First-principles data

compound, space group, system, functional, remark, directional harmonic mean hole mass ⟨1/m_h*⟩⁻¹ [m0]
C2H2N4O12, "P2_1/c, #14", "+2.4% biaxial strain in the (010) plane, other dimensions held", r2SCAN+D3(BJ), doubtful, 4.854